Computed values

compound  system  functional  result
gaseous ZnCl(OMe)  -  PBE0-D3(BJ)  d(Zn-Cl), centre to ligand 2.065 angstrom; d(Zn-O), centre to ligand 1.752 angstrom; central Zn atomic charge from intrinsic atomic orbitals 1.38 e; net Bader charge on the Zn center 1.17 e
the transition state of the gas-phase ligand exchange SiCl(CH3)3 + Zn(C2H5)2 → Si(CH2CH3)(CH3)3 + Zn(C2H5)Cl  singlet path  ωB97X-D3(BJ)  incipient Zn–Cl bond distance 2.46 angstrom; BO_Mayer(Zn–Cl) of the forming bond 0.41
gaseous ZnCl(OSiH3)⁻  doublet, anion of: chloro(siloxo)zinc  ωB97X-D3(BJ)  R_Zn–Cl 2.285 angstrom; R_Zn–O 1.909 angstrom; Cl–Zn–O angle 113 deg
product complex of the gas-phase ligand exchange ZnCl2 + Zn(C2H5)2 → Zn(C2H5)Cl + Zn(C2H5)Cl  in the singlet electronic state  ωB97X-D3(BJ)  distance between the Zn and Cl atoms that become bonded in the reaction 2.30 angstrom; Mayer bond order of the Zn–Cl bond formed in the reaction 0.57